Simulation summary

Compound & Symmetry & Functional & Magnetic moment per atom [μB/atom] \\
\hline
AgTcO(PO$_{4}$) & C2/c, no. 15 & r2SCAN & 0.0 \\
Ca2SbN3 & C2/m & r2SCAN & 0.0 \\
Sr$_{3}$Co$_{3}$O$_{8}$ & P-3, no. 147 & r2SCAN+U & 0.5 \\
ScO(OH) & Cmc21 & r2SCAN+rVV10 & 0.0 \\
Fe$_{2}$RuH$_{6}$ & I4/mmm, no. 139 & r2SCAN & 0.0 \\
Rb$_{2}$NiF$_{6}$ (rubidium hexafluoronickelate(IV)) & Fm-3m, no. 225 & r2SCAN+U & 0.0 \\
KNbCl$_{6}$ (potassium hexachloroniobate(V)) & P-6c2, no. 188 & r2SCAN+rVV10 & 0.0 \\
K$_{2}$(N$_{3}$)Br & P4/mbm, no. 127 & r2SCAN & 0.0 \\